[PBE0-D3(BJ)//ωB97X-D3(BJ)] the gas-phase reaction Hf(CH3O)3Cp + Si(OH)3(Si(OH)3) → Hf(Si(OH)3)(CH3O)2Cp + Si(OH)3(OCH3), second reactant: a molecular model of an oxygen vacancy, which is an Si-Si bond; surface modeled: silica (remark: not checked against measurements): Δ_rH(298 K) = 20.4 kJ mol⁻¹
[PBE0-D3(BJ)//ωB97X-D3(BJ)] ligand redistribution VCl4(g) + Zn(C2H5)2(g) → V(C2H5)Cl3(g) + Zn(C2H5)Cl(g) (remark: not checked against measurements): Δ_rH(298 K) = -56.1 kJ mol⁻¹
[CCSD(T)//ωB97X-D3(BJ)] ligand redistribution TaH3Cl2(g) + AlH3(g) → TaH4Cl(g) + AlH2Cl(g) (remark: not checked against measurements): Δ_rH(298 K) = 52.6 kJ mol⁻¹
[PW6B95-D3(BJ)//ωB97X-D3(BJ)] gas-phase protolysis Cu(P(CH3)3)(acac) + CH3OH → Cu(P(CH3)3)(CH3O) + Hacac, Hacac: acetylacetone (enol), acac: acetylacetonate (remark: the same calculation in ωB97M-V missed its lab check on transition metals' reaction enthalpies): Δ_rH(298 K) = 83.1 kJ mol⁻¹
[PW6B95-D3(BJ)//ωB97X-D3(BJ)] ligand redistribution ReF6(g) + TiCl4(g) → ReClF5(g) + TiCl3F(g) (remark: not checked against measurements; strong spin-orbit coupling is left out): Δ_rH(298 K) = -17.3 kJ mol⁻¹
[ωB97M-V//ωB97X-D3(BJ)] ligand redistribution InF3(g) + SiCl(CH3)3(g) → InClF2(g) + SiF(CH3)3(g) (remark: not checked against measurements): Δ_rH(298 K) = -100.4 kJ mol⁻¹, Gibbs free energy of reaction at 100 °C and 1 bar = -103.4 kJ mol⁻¹, Gibbs free energy of reaction at 200 °C and 1 bar = -104.1 kJ mol⁻¹, Gibbs free energy of reaction at 300 °C and 1 bar = -104.7 kJ mol⁻¹, Gibbs free energy of reaction at 400 °C and 1 bar = -105.3 kJ mol⁻¹
[ωB97M-V//ωB97X-D3(BJ)] ligand redistribution B(CH3)3(g) + SiCl(CH3)3(g) → BCl(CH3)2(g) + Si(CH3)4(g) (remark: not checked against measurements): Δ_rH(298 K) = 17.0 kJ mol⁻¹, Gibbs free energy of reaction at 100 °C and 1 bar = 18.7 kJ mol⁻¹, Gibbs free energy of reaction at 200 °C and 1 bar = 18.7 kJ mol⁻¹, Gibbs free energy of reaction at 300 °C and 1 bar = 18.6 kJ mol⁻¹, Gibbs free energy of reaction at 400 °C and 1 bar = 18.5 kJ mol⁻¹
[CCSD(T)//ωB97X-D3(BJ)] the gas-phase protolysis Al(CH3)2Cl + CH3C(O)OH → Al(CH3C(O)O)(CH3)2 + HCl: Δ_rH(298 K) = -50.8 kJ mol⁻¹
[CCSD(T)//ωB97X-D3(BJ)] gas-phase formation of AlH2(CH3) and CH4 from AlH(CH3)2 and H2 by protonolysis: Δ_rH(298 K) = -13.7 kJ mol⁻¹
[ωB97M-V//ωB97X-D3(BJ)] gas-phase formation of SiF2(OCH3)2 and CH3OH from SiF(OCH3)3 and HF by protonolysis: Δ_rH(298 K) = -33.2 kJ mol⁻¹, Gibbs free energy of reaction at 100 °C and 1 bar = -45.1 kJ mol⁻¹, Gibbs free energy of reaction at 200 °C and 1 bar = -48.7 kJ mol⁻¹, Gibbs free energy of reaction at 300 °C and 1 bar = -52.2 kJ mol⁻¹, Gibbs free energy of reaction at 400 °C and 1 bar = -55.7 kJ mol⁻¹
[r²SCAN-D4//ωB97X-D3(BJ)] ligand redistribution In(C2H5)2(CH3)(g) + Zn(C2H5)2(g) → In(C2H5)3(g) + Zn(C2H5)(CH3)(g) (remark: not checked against measurements): Δ_rH(298 K) = -4.0 kJ mol⁻¹
[CCSD(T)//ωB97X-D3(BJ)] gas-phase formation of Mo(OOH)Br3 and HBr from MoBr4 and H2O2 by protonolysis (remark: the same calculation in ωB97M-V missed its lab check on transition metals' reaction enthalpies): Δ_rH(298 K) = 3.6 kJ mol⁻¹
[ωB97M-V//ωB97X-D3(BJ)] gas-phase ligand exchange Rh(hfac)(CO)2 + Si2H6 → RhH(CO)2 + CF3C(O)CHC(CF3)OSiH2SiH3, hfac: hexafluoroacetylacetonate (remark: not checked against measurements): Δ_rH(298 K) = 113.6 kJ mol⁻¹, Gibbs free energy of reaction at 100 °C and 1 bar = 95.2 kJ mol⁻¹, Gibbs free energy of reaction at 200 °C and 1 bar = 90.5 kJ mol⁻¹, Gibbs free energy of reaction at 300 °C and 1 bar = 85.7 kJ mol⁻¹, Gibbs free energy of reaction at 400 °C and 1 bar = 81.0 kJ mol⁻¹
[PW6B95-D3(BJ)//ωB97X-D3(BJ)] gas-phase abstraction from RhH(CO)4 by atomic oxygen to form Rh(CO)4 and OH (remark: the same calculation in ωB97M-V missed its lab check on transition metals' reaction enthalpies): Δ_rH(298 K) = -153.2 kJ mol⁻¹
[CCSD(T)//ωB97X-D3(BJ)] gas-phase reaction ZnCl2 + CH3CH(CH3)OH → Zn(CH3CH(CH3)O)Cl + HCl: Δ_rH(298 K) = 79.3 kJ mol⁻¹
[ωB97M-V//ωB97X-D3(BJ)] ligand redistribution RhH(CO)4(g) + In(CH3)3(g) → Rh(CH3)(CO)4(g) + InH(CH3)2(g) (remark: not checked against measurements): Δ_rH(298 K) = 51.8 kJ mol⁻¹, Gibbs free energy of reaction at 100 °C and 1 bar = 57.5 kJ mol⁻¹, Gibbs free energy of reaction at 200 °C and 1 bar = 58.5 kJ mol⁻¹, Gibbs free energy of reaction at 300 °C and 1 bar = 59.5 kJ mol⁻¹, Gibbs free energy of reaction at 400 °C and 1 bar = 60.3 kJ mol⁻¹